DFT results

[SevenNet-l3i5 (machine-learned potential)] LiPdGa2 in Fm-3m: frequency of the lowest Γ-point optical mode (negative values denote imaginary frequencies) = 110.4 cm⁻¹
[rVV10] SnMgS2 in P4/mmm: frequency of the lowest Γ-point optical mode (negative values denote imaginary frequencies) = 21.75 cm⁻¹
[PET-OMat-S (machine-learned potential)] AgCrSSe in R3m: frequency of the lowest Γ-point optical mode (negative values denote imaginary frequencies) = 35.54 cm⁻¹
[PET-OMat-S (machine-learned potential)] ordered Hf0.5Zr0.5N in P-6m2: frequency of the lowest Γ-point optical mode (negative values denote imaginary frequencies) = 144.5 cm⁻¹
[SevenNet-l3i5 (machine-learned potential)] Sc2Fe2N3Cl3 in P-6m2 (remark: not the ground state): frequency of the lowest Γ-point optical mode (negative values denote imaginary frequencies) = -227.8 cm⁻¹
[r2SCAN meta-GGA] NiAs-type NiSe, at 5 GPa: frequency of the lowest Γ-point optical mode (negative values denote imaginary frequencies) = 114.5 cm⁻¹
[GGA-PBE] CdCoO2 in P-4m2 (remark: not the ground state): frequency of the lowest Γ-point optical mode (negative values denote imaginary frequencies) = 87.55 cm⁻¹
[MACE-MPA-0 (machine-learned potential)] CoPt3Ni2Si3 in P3m1: frequency of the lowest Γ-point optical mode (negative values denote imaginary frequencies) = 33.36 cm⁻¹